Q: What does r²SCAN+rVV10 give for amorphous Sb27Ge17Se56 (remark: a learned potential made the glass; its conductivities tend to be high)?
A: The Cahill-Watson-Pohl minimum thermal conductivity at room temperature is 0.28 W/(m·K), the high-temperature amorphous limit of thermal conductivity (Cahill–Pohl) is 0.29 W/(m·K), the vL is 2.37 km s⁻¹ and the shear wave velocity is 1.30 km s⁻¹.

Task: estimate the r²SCAN+rVV10 result for melt-quenched amorphous GeSiTe (atomic ratio Ge:Si:Te = 19:44:37) (remark: a learned potential made the glass; its conductivities tend to be high).
Answer: Cahill-Watson-Pohl minimum thermal conductivity at room temperature 0.41 W/(m·K), high-temperature amorphous limit of thermal conductivity (Cahill–Pohl) 0.43 W/(m·K), vL 3.35 km s⁻¹ and shear wave velocity 1.93 km s⁻¹

Q: What does r²SCAN+rVV10 give for amorphous Pb36La14Te50 oxide (remark: a learned potential made the glass)?
A: The Cahill-Watson-Pohl minimum thermal conductivity at room temperature is 0.44 W/(m·K), the high-temperature amorphous limit of thermal conductivity (Cahill–Pohl) is 0.45 W/(m·K), the vL is 2.71 km s⁻¹ and the shear wave velocity is 1.43 km s⁻¹.

Task: estimate the r²SCAN+rVV10 result for melt-quenched amorphous Si–Sr–La–O–N (30.4 at.% Si, 8.1 at.% Sr, 4.3 at.% La, 21.2 at.% O and 36.1 at.% N) (remark: a learned potential made the glass).
Answer: Cahill-Watson-Pohl minimum thermal conductivity at room temperature 1.1 W/(m·K), high-temperature amorphous limit of thermal conductivity (Cahill–Pohl) 1.4 W/(m·K), vL 6.62 km s⁻¹ and shear wave velocity 3.68 km s⁻¹

Task: estimate the r²SCAN+rVV10 result for amorphous Ta68Zr18Al14 oxide (remark: a learned potential made the glass).
Answer: Cahill-Watson-Pohl minimum thermal conductivity at room temperature 0.82 W/(m·K), high-temperature amorphous limit of thermal conductivity (Cahill–Pohl) 0.90 W/(m·K), vL 4.34 km s⁻¹ and shear wave velocity 2.34 km s⁻¹

Q: What does r²SCAN+rVV10 give for melt-quenched amorphous Al–Ca–Si–O–N (28 at.% Al, 8.5 at.% Ca, 5.9 at.% Si, 47.8 at.% O and 9.8 at.% N) (remark: a learned potential made the glass)?
A: The Cahill-Watson-Pohl minimum thermal conductivity at room temperature is 1.3 W/(m·K), the high-temperature amorphous limit of thermal conductivity (Cahill–Pohl) is 1.7 W/(m·K), the vL is 7.45 km s⁻¹ and the shear wave velocity is 4.18 km s⁻¹.

Q: What does r²SCAN+rVV10 give for melt-quenched amorphous La–Ba–O (28.3 at.% La, 14.6 at.% Ba and 57.1 at.% O) (remark: a learned potential made the glass)?
A: The Cahill-Watson-Pohl minimum thermal conductivity at room temperature is 0.55 W/(m·K), the high-temperature amorphous limit of thermal conductivity (Cahill–Pohl) is 0.57 W/(m·K), the vL is 3.77 km s⁻¹ and the shear wave velocity is 1.88 km s⁻¹.

Task: estimate the r²SCAN+rVV10 result for melt-quenched amorphous BN (atomic ratio B:N = 54:46, mass density 2.716 g cm⁻³) (remark: a learned potential made the glass).
Answer: Cahill-Watson-Pohl minimum thermal conductivity at room temperature 1.9 W/(m·K), high-temperature amorphous limit of thermal conductivity (Cahill–Pohl) 4.0 W/(m·K), vL 12.6 km s⁻¹ and shear wave velocity 7.60 km s⁻¹

Task: estimate the r²SCAN+rVV10 result for melt-quenched amorphous Sn23.9In11.3O64.8 (remark: a learned potential made the glass).
Answer: Cahill-Watson-Pohl minimum thermal conductivity at room temperature 0.93 W/(m·K), high-temperature amorphous limit of thermal conductivity (Cahill–Pohl) 1.0 W/(m·K), vL 5.04 km s⁻¹ and shear wave velocity 2.57 km s⁻¹

Task: estimate the r²SCAN+rVV10 result for amorphous Si71P15Mg14 oxide (remark: a learned potential made the glass).
Answer: Cahill-Watson-Pohl minimum thermal conductivity at room temperature 1.0 W/(m·K), high-temperature amorphous limit of thermal conductivity (Cahill–Pohl) 1.2 W/(m·K), vL 5.64 km s⁻¹ and shear wave velocity 3.34 km s⁻¹

Task: estimate the r²SCAN+rVV10 result for melt-quenched amorphous GeSiS (atomic ratio Ge:Si:S = 40:23:37) (remark: a learned potential made the glass; its conductivities tend to be high).
Answer: Cahill-Watson-Pohl minimum thermal conductivity at room temperature 0.58 W/(m·K), high-temperature amorphous limit of thermal conductivity (Cahill–Pohl) 0.62 W/(m·K), vL 4.22 km s⁻¹ and shear wave velocity 2.49 km s⁻¹

Q: What does r²SCAN+rVV10 give for melt-quenched amorphous GaGeTeSe (atomic ratio Ga:Ge:Te:Se = 19:25:10:46) (remark: a learned potential made the glass; its conductivities tend to be high)?
A: The Cahill-Watson-Pohl minimum thermal conductivity at room temperature is 0.36 W/(m·K), the high-temperature amorphous limit of thermal conductivity (Cahill–Pohl) is 0.36 W/(m·K), the vL is 2.81 km s⁻¹ and the shear wave velocity is 1.58 km s⁻¹.

Q: What does r²SCAN+rVV10 give for melt-quenched amorphous GeTeSe (atomic ratio Ge:Te:Se = 43:17:40) (remark: a learned potential made the glass; its conductivities tend to be high)?
A: The Cahill-Watson-Pohl minimum thermal conductivity at room temperature is 0.30 W/(m·K), the high-temperature amorphous limit of thermal conductivity (Cahill–Pohl) is 0.31 W/(m·K), the vL is 2.50 km s⁻¹ and the shear wave velocity is 1.38 km s⁻¹.

Task: estimate the r²SCAN+rVV10 result for melt-quenched amorphous Sn27.8Zn8.3O63.9 (remark: a learned potential made the glass).
Answer: Cahill-Watson-Pohl minimum thermal conductivity at room temperature 0.96 W/(m·K), high-temperature amorphous limit of thermal conductivity (Cahill–Pohl) 1.1 W/(m·K), vL 5.21 km s⁻¹ and shear wave velocity 2.68 km s⁻¹

Task: estimate the r²SCAN+rVV10 result for amorphous Si53H26N11C10 at 2.254 g/cm³ (remark: a learned potential made the glass; the alloy has partly unmixed).
Answer: Cahill-Watson-Pohl minimum thermal conductivity at room temperature 1.3 W/(m·K), high-temperature amorphous limit of thermal conductivity (Cahill–Pohl) 1.6 W/(m·K), vL 7.69 km s⁻¹ and shear wave velocity 4.40 km s⁻¹

Q: What does r²SCAN+rVV10 give for melt-quenched amorphous In–Ga–Zn–Al–O (20.4 at.% In, 14.3 at.% Ga, 3.7 at.% Zn, 2.4 at.% Al and 59.3 at.% O) (remark: a learned potential made the glass)?
A: The Cahill-Watson-Pohl minimum thermal conductivity at room temperature is 0.92 W/(m·K), the high-temperature amorphous limit of thermal conductivity (Cahill–Pohl) is 1.0 W/(m·K), the vL is 5.00 km s⁻¹ and the shear wave velocity is 2.55 km s⁻¹.

Task: estimate the r²SCAN+rVV10 result for melt-quenched amorphous Ti–Al–O (25.5 at.% Ti, 9.4 at.% Al and 65.1 at.% O) (remark: a learned potential made the glass).
Answer: Cahill-Watson-Pohl minimum thermal conductivity at room temperature 1.3 W/(m·K), high-temperature amorphous limit of thermal conductivity (Cahill–Pohl) 1.6 W/(m·K), vL 6.76 km s⁻¹ and shear wave velocity 3.65 km s⁻¹

Task: estimate the r²SCAN+rVV10 result for amorphous Sn60In20W20 oxide (remark: a learned potential made the glass).
Answer: Cahill-Watson-Pohl minimum thermal conductivity at room temperature 0.88 W/(m·K), high-temperature amorphous limit of thermal conductivity (Cahill–Pohl) 0.97 W/(m·K), vL 4.65 km s⁻¹ and shear wave velocity 2.49 km s⁻¹

Q: What does r²SCAN+rVV10 give for amorphous In38Zn36Ga26 oxide (remark: a learned potential made the glass)?
A: The Cahill-Watson-Pohl minimum thermal conductivity at room temperature is 0.95 W/(m·K), the high-temperature amorphous limit of thermal conductivity (Cahill–Pohl) is 1.1 W/(m·K), the vL is 5.14 km s⁻¹ and the shear wave velocity is 2.60 km s⁻¹.

Q: What does r²SCAN+rVV10 give for melt-quenched amorphous Zr–Y–Hf–O (24.2 at.% Zr, 7.3 at.% Y, 3.1 at.% Hf and 65.5 at.% O) (remark: a learned potential made the glass)?
A: The Cahill-Watson-Pohl minimum thermal conductivity at room temperature is 1.0 W/(m·K), the high-temperature amorphous limit of thermal conductivity (Cahill–Pohl) is 1.2 W/(m·K), the vL is 5.78 km s⁻¹ and the shear wave velocity is 3.02 km s⁻¹.

Q: What does r²SCAN+rVV10 give for amorphous C42Si35H23 at 2.383 g/cm³ (remark: a learned potential made the glass)?
A: The Cahill-Watson-Pohl minimum thermal conductivity at room temperature is 1.6 W/(m·K), the high-temperature amorphous limit of thermal conductivity (Cahill–Pohl) is 2.5 W/(m·K), the vL is 9.48 km s⁻¹ and the shear wave velocity is 5.91 km s⁻¹.

Q: What does r²SCAN+rVV10 give for amorphous Hf90Al10 oxynitride with 45% N (remark: a learned potential made the glass)?
A: The Cahill-Watson-Pohl minimum thermal conductivity at room temperature is 0.92 W/(m·K), the high-temperature amorphous limit of thermal conductivity (Cahill–Pohl) is 1.0 W/(m·K), the vL is 4.96 km s⁻¹ and the shear wave velocity is 2.54 km s⁻¹.

Q: What does r²SCAN+rVV10 give for melt-quenched amorphous GeSbTe (atomic ratio Ge:Sb:Te = 10:36:54) (remark: a learned potential made the glass; its conductivities tend to be high)?
A: The Cahill-Watson-Pohl minimum thermal conductivity at room temperature is 0.24 W/(m·K), the high-temperature amorphous limit of thermal conductivity (Cahill–Pohl) is 0.25 W/(m·K), the vL is 2.27 km s⁻¹ and the shear wave velocity is 1.20 km s⁻¹.

Q: What does r²SCAN+rVV10 give for melt-quenched amorphous GeTe (remark: a learned potential made the glass; its conductivities tend to be high)?
A: The Cahill-Watson-Pohl minimum thermal conductivity at room temperature is 0.31 W/(m·K), the high-temperature amorphous limit of thermal conductivity (Cahill–Pohl) is 0.32 W/(m·K), the vL is 2.62 km s⁻¹ and the shear wave velocity is 1.45 km s⁻¹.